First-principles data

Crystal, Functional, Remark, Result
cubic LaBi (100)/tetragonal Ga2AsP (100) [zincblende (110)] interface, r2SCAN+rVV10 with HSE06 band edges, this method failed a lab check: a barrier's change between two metals on one substrate, Φ_Bn 0.94 eV; Φ_Bp 0.82 eV
orthorhombic Ag2SO4 (011)/cubic ThO2 (110) interface, r2SCAN+rVV10 with HSE06 band edges, -, E_v(Ag2SO4) - E_v(ThO2) 0.88 eV; E_c(Ag2SO4) - E_c(ThO2) -1.98 eV
hexagonal Ru (0001)/monoclinic Nb2O5 (100) interface, r2SCAN+rVV10, -, smallest cross-interface atomic separation 2.03 Å; interface dipole Δ -0.14 eV
orthorhombic ZrSi2 (010)/cubic Ni3Ge (111) interface, r2SCAN+rVV10, -, work of interfacial separation 3.90 J/m2; smallest cross-interface atomic separation 2.25 Å; contact potential difference V_CPD 0.32 eV